{"compound": "SnCrSeO4", "space_group": "R-3m", "method": "r2SCAN+U+rVV10", "volume [Å³ per atom]": 13}